[r2SCAN] underdense amorphous InGaZnO4 of density 4.75 g/cm³, In atom (with a share of the trapped electrons; neighbours O at 2.17, 2.20 and 2.20 Å; nearest metal Zn at 2.54 Å; 2.87 Å from the defect) at an O vacancy (charge 0; the missing O was bonded to 2 In, 1 Ga and 1 Zn; nearest metals Ga at 2.0 Å, Zn at 2.5 Å, In at 2.6 Å, In at 2.9 Å and Zn at 3.3 Å) (remark: a learned potential made the glass): n_s(defect) − n_s(no defect) within the same atom's sphere = 0.20